Simulation summary

Formula & Symmetry & Case & Functional & Energy of a vacancy of O in a face [eV] \\
\hline
WTeO6 & P2/c & - & r2SCAN+U & 2.38 \\
MgFe2O4 & P4122 & element: O & r2SCAN & 3.42 \\
Cr5CoCa6O24 & I-4m2 & element: O, u: Co 0 & r2SCAN+U with 0 eV on Co & -0.15 \\
ferric arsenate (FeAsO4) & P-1 & element: O & r2SCAN+U & 2.88 \\
CrBa3O5 & I4/mcm & element: O & r2SCAN+U & 3.47 \\
ScBaKPoO6 & R-3m & - & r2SCAN & 1.16 \\
UNa2SiO6 & P42/m & element: O & r2SCAN & 2.34 \\
W3Mg4O14 & C2/c & element: O & r2SCAN+U & 1.63 \\
NaFeAs2O7 & P-1 & - & r2SCAN+U & 1.40 \\
GdNiO2 & C2/m & - & r2SCAN+U & 5.36 \\
NiTiP2O8 & C2/m & element: O, face: (0 0 1) & r2SCAN+U & 4.34 \\
V2PbO7 & C2 & element: O & r2SCAN+U & -0.64 \\